Simulation summary

Q: What does r2SCAN+rVV10 give for BaZnOTe [No. 186] (300 K)?
A: The ω at 50% κ$_{ph}$ accumulation is 44 cm-1 and the ω at 90% κ$_{ph}$ accumulation is 105 cm-1.

Q: What does r2SCAN+U give for ilmenite nickel(II) titanate (300 K)?
A: The ω at 50% κ$_{ph}$ accumulation is 80 cm-1 and the ω at 90% κ$_{ph}$ accumulation is 219 cm-1.

Q: What does r2SCAN+rVV10 give for BaSe$_2$S [No. 113] (300 K)?
A: The ω at 50% κ$_{ph}$ accumulation is 39 cm-1 and the ω at 90% κ$_{ph}$ accumulation is 81 cm-1.

Q: What does r2SCAN+U give for Zn$_2$Fe$_3$CrO$_8$ (zinc iron chromium oxide) [No. 166] (600 K)?
A: The ω at 50% κ$_{ph}$ accumulation is 64 cm-1 and the ω at 90% κ$_{ph}$ accumulation is 180 cm-1.

Task: estimate the r2SCAN+rVV10 result for MnSeS [No. 160] (600 K).
Answer: ω at 50% κ$_{ph}$ accumulation 73 cm-1 and ω at 90% κ$_{ph}$ accumulation 125 cm-1

Task: estimate the r2SCAN result for Ag$_3$CuF$_8$ (silver copper fluoride) [No. 166] (300 K).
Answer: ω at 50% κ$_{ph}$ accumulation 54 cm-1 and ω at 90% κ$_{ph}$ accumulation 218 cm-1

Task: estimate the r2SCAN+U result for CoGaRhO$_4$ (cobalt gallium rhodium oxide) [No. 91] (300 K).
Answer: ω at 50% κ$_{ph}$ accumulation 64 cm-1 and ω at 90% κ$_{ph}$ accumulation 124 cm-1

Task: estimate the r2SCAN result for La$_2$H$_4$S [No. 166] (300 K).
Answer: ω at 50% κ$_{ph}$ accumulation 85 cm-1 and ω at 90% κ$_{ph}$ accumulation 153 cm-1

Q: What does r2SCAN give for FePS [No. 14] (600 K)?
A: The ω at 50% κ$_{ph}$ accumulation is 182 cm-1 and the ω at 90% κ$_{ph}$ accumulation is 291 cm-1.

Q: What does r2SCAN give for lithium zinc silicate (Li$_2$ZnSiO$_4$) [No. 31] (600 K)?
A: The ω at 50% κ$_{ph}$ accumulation is 72 cm-1 and the ω at 90% κ$_{ph}$ accumulation is 188 cm-1.

Q: What does r2SCAN give for TiGe$_2$O$_6$ [No. 15] (300 K)?
A: The ω at 50% κ$_{ph}$ accumulation is 79 cm-1 and the ω at 90% κ$_{ph}$ accumulation is 261 cm-1.

Q: What does r2SCAN+rVV10 give for Sn3As4 [P-43m] (at 300 K)?
A: The ω at 50% κ$_{ph}$ accumulation is 42 cm-1 and the ω at 90% κ$_{ph}$ accumulation is 82 cm-1.

Task: estimate the r2SCAN+U result for La$_2$TiVO$_6$ (lanthanum titanium vanadium oxide) [No. 14] (300 K).
Answer: ω at 50% κ$_{ph}$ accumulation 52 cm-1 and ω at 90% κ$_{ph}$ accumulation 180 cm-1

Task: estimate the r2SCAN result for SmPS [No. 62] (600 K).
Answer: ω at 50% κ$_{ph}$ accumulation 65 cm-1 and ω at 90% κ$_{ph}$ accumulation 145 cm-1

Task: estimate the r2SCAN result for Mo2Ga2C [P63/mmc] (at 600 K).
Answer: ω at 50% κ$_{ph}$ accumulation 79 cm-1 and ω at 90% κ$_{ph}$ accumulation 215 cm-1

Q: What does r2SCAN+rVV10 give for CrTeS [No. 156] (600 K)?
A: The ω at 50% κ$_{ph}$ accumulation is 43 cm-1 and the ω at 90% κ$_{ph}$ accumulation is 82 cm-1.

Q: What does r2SCAN give for Ba$_2$Ta$_{15}$O$_{32}$ (barium tantalum oxide) [No. 148] (300 K)?
A: The ω at 50% κ$_{ph}$ accumulation is 44 cm-1 and the ω at 90% κ$_{ph}$ accumulation is 153 cm-1.

Task: estimate the r2SCAN result for α-neodymium metaborate (300 K).
Answer: ω at 50% κ$_{ph}$ accumulation 85 cm-1 and ω at 90% κ$_{ph}$ accumulation 608 cm-1

Task: estimate the r2SCAN result for Ga4CO4 [Cmc21] (at 600 K).
Answer: ω at 50% κ$_{ph}$ accumulation 59 cm-1 and ω at 90% κ$_{ph}$ accumulation 140 cm-1

Q: What does r2SCAN give for TlBS$_2$ [No. 166] (300 K)?
A: The ω at 50% κ$_{ph}$ accumulation is 66 cm-1 and the ω at 90% κ$_{ph}$ accumulation is 304 cm-1.

Task: estimate the r2SCAN+rVV10 result for CdSbP [No. 5] (600 K).
Answer: ω at 50% κ$_{ph}$ accumulation 27 cm-1 and ω at 90% κ$_{ph}$ accumulation 73 cm-1

Task: estimate the r2SCAN result for CaLaNS [No. 160] (300 K).
Answer: ω at 50% κ$_{ph}$ accumulation 68 cm-1 and ω at 90% κ$_{ph}$ accumulation 163 cm-1

Q: What does r2SCAN+rVV10 give for Ba$_2$VSe$_4$ (barium vanadium selenide) [No. 11] (600 K)?
A: The ω at 50% κ$_{ph}$ accumulation is 32 cm-1 and the ω at 90% κ$_{ph}$ accumulation is 138 cm-1.

Task: estimate the r2SCAN+U result for ZnMn(CO$_3$)$_2$ [No. 148] (300 K).
Answer: ω at 50% κ$_{ph}$ accumulation 87 cm-1 and ω at 90% κ$_{ph}$ accumulation 221 cm-1